[DD-r2SCAN] cubic gallium(III) arsenide, Si-vacancy pair (Si_Ga–V_As), net spin 0 μB at charge 0 and 1 μB at charge -1 (remark: the same atoms are lower as another defect; such barriers missed their lab check, and real ones can be far lower): height of the crossing point above the initial-state minimum in the configuration coordinate diagram, electron capture at q = 0 = 0.03 eV, Marcus activation energy for electron capture by the defect in charge state 0 = 0.02 eV